Within PBE+D3(BJ), a neutral P-on-S antisite (site 2 of 3) in CdZnP2S6 (space group C2) (30-atom cell) is found to have a mean outward displacement of first-shell atoms from the defect site of -0.039 Å and a greatest distance moved by any host atom of 0.126 Å.

Within PBEsol, a neutral missing Br atom (V_Br) in CaH₁₂O₆Br₂ (space group P321, trigonal) (42 atoms per supercell) is found to have a mean outward displacement of first-shell atoms from the defect site of 0.061 Å and a greatest distance moved by any host atom of 0.368 Å.

Within r²SCAN, a neutral Hf vacancy in Hf2Ti5N7 (space group P-1) (28-atom cell) is found to have a mean outward displacement of first-shell atoms from the defect site of 0.070 Å and a greatest distance moved by any host atom of 0.196 Å.

A neutral missing Ti atom (V_Ti) in TiCoNiSi₆ (space group P3m1, trigonal) (36 atoms per supercell) was studied in PBEsol, where its mean outward displacement of first-shell atoms from the defect site equals -0.058 Å and its greatest distance moved by any host atom equals 0.085 Å.

Within PBEsol, a neutral missing Na atom (V_Na) (site 1 of 3) in sodium selenite (space group P321, trigonal) (36 atoms per supercell) is found to have a mean outward displacement of first-shell atoms from the defect site of 0.424 Å and a greatest distance moved by any host atom of 0.479 Å.

A neutral Br-on-Cl antisite (Br_Cl) (site 2 of 2) in Cs₅Cl₃Br₂ (space group Cmmm, orthorhombic) (30 atoms per supercell) was studied in PBEsol, where its mean outward displacement of first-shell atoms from the defect site equals 0.039 Å and its greatest distance moved by any host atom equals 0.053 Å.

Within PBE, a neutral Na-on-Ta antisite (Na_Ta) in NaLiTa₂O₄ (space group P3̄m1, trigonal) (biaxially strained by -0.8% in the (0001) plane, cell of 32 atoms) is found to have a mean outward displacement of first-shell atoms from the defect site of 0.054 Å and a greatest distance moved by any host atom of 0.088 Å.

A neutral missing Ta atom (V_Ta) in TaNbO₅ (space group P2₁/m, monoclinic) (28 atoms per supercell) was studied in PBE, where its mean outward displacement of first-shell atoms from the defect site equals -0.108 Å and its greatest distance moved by any host atom equals 1.263 Å.

Within PBE, a neutral missing N atom (V_N) in molybdenum mononitride (space group P6₃/mmc, hexagonal) (32 atoms per supercell) is found to have a mean outward displacement of first-shell atoms from the defect site of -0.002 Å and a greatest distance moved by any host atom of 0.063 Å.

Within r²SCAN, a neutral missing Th atom (V_Th) (site 2 of 2) in ThGa (space group Pnma, orthorhombic) (32 atoms per supercell) is found to have a mean outward displacement of first-shell atoms from the defect site of -0.012 Å and a greatest distance moved by any host atom of 0.057 Å.

Within PBE, a neutral Pb-on-Ba antisite (Pb_Ba) in Ba₂PbTiO₆ (space group P4mm, tetragonal) (40 atoms per supercell) is found to have a mean outward displacement of first-shell atoms from the defect site of 0.016 Å and a greatest distance moved by any host atom of 0.119 Å.

A neutral missing S atom (V_S) (site 4 of 5) in Hf₃ZrS₅Se₃ (space group Pm, monoclinic) (24 atoms per supercell) was studied in PBE+D3(BJ), where its mean outward displacement of first-shell atoms from the defect site equals 0.069 Å and its greatest distance moved by any host atom equals 0.082 Å.